derived from the RPA on the spins' coupling (on r2SCAN+U's orbitals) gives tetragonal CrGeSbO₆ [P4̄2₁m] a lead of the best antiparallel order over parallel spins by the RPA of 7.6 meV per magnetic atom. derived from the RPA on the spins' coupling (on r2SCAN+U's orbitals) gives Mn3Si2Se6 [P-31c] a lead of the best antiparallel order over parallel spins by the RPA of 26 meV per magnetic atom. derived from the RPA on the spins' coupling (on r2SCAN+U's orbitals) gives scheelite-type YCrO₄ a lead of the best antiparallel order over parallel spins by the RPA of 8 meV per magnetic atom. derived from the RPA on the spins' coupling (on r2SCAN+U's orbitals) predicts that monoclinic Na₃FeO₃ [Cc] has a lead of the best antiparallel order over parallel spins by the RPA of 121 meV per magnetic atom.